Simulation summary

formula & system & theory & remark & result \\
\hline
InGaZnO$_{4}$ in a low-density amorphous state at 5.53 g/cm³ & O atom (bonded to 2 In, 1 Ga and 1 Zn at 1.86 to 2.40 Å), pristine, quenched model 4 & LAK on r2SCAN geometries & such values missed their lab check; a learned potential made the glass; the sign means little, as η is near 1 & ¹⁷O quadrupole coupling C_Q (eQV_zz/h) -1.62 MHz \\
amorphous GaZnO_x (Ga/Zn = 5/1) & O atom (bonded to 2 Ga and 1 Zn; 3.02 Å from the defect) at interstitial H (charge +1; as a hydroxyl; nearest metals Ga at 2.5 Å, Ga at 2.5 Å, Zn at 2.5 Å, Zn at 2.5 Å and Ga at 2.6 Å) & HSE06 on r2SCAN geometries & such values missed their lab check; a learned potential made the glass; includes a lasting rearrangement of the glass & ¹⁷O quadrupole coupling C_Q (eQV_zz/h) 5.32 MHz \\
a-InGaZnO (In:Ga:Zn = 4:2:3) & O atom (bonded to 2 Ga and 1 Zn at 1.82 to 1.96 Å), pristine, quenched model 4 & LAK on r2SCAN geometries & such values missed their lab check; a learned potential made the glass & ¹⁷O quadrupole coupling C_Q (eQV_zz/h) 4.46 MHz \\
a-InGaZnO (In:Ga:Zn = 4:1:1) & O atom (bonded to 1 In and 2 Zn; 1.57 Å from the defect) at interstitial H (charge +1; as a hydroxyl; nearest metals Zn at 2.2 Å, Zn at 2.3 Å, In at 2.7 Å, In at 2.7 Å and In at 2.8 Å) & r²SCAN & such values missed their lab check; a learned potential made the glass; includes a lasting rearrangement of the glass & ¹⁷O quadrupole coupling C_Q (eQV_zz/h) -3.74 MHz; quadrupole asymmetry parameter η 0.88 \\
amorphous InZnO_x (In/Zn = 1/3) & O atom (bonded to 3 In and 1 Zn; 2.41 Å from the defect) at an O vacancy holding two H (charge +2; as one H on metal and a hydroxyl; the missing O was bonded to 1 In and 3 Zn; nearest metals Zn at 2.0 Å, Zn at 2.3 Å, Zn at 2.4 Å, In at 2.4 Å and Zn at 3.2 Å) & r²SCAN & such values missed their lab check; a learned potential made the glass & ¹⁷O quadrupole coupling C_Q (eQV_zz/h) 1.90 MHz; quadrupole asymmetry parameter η 0.37 \\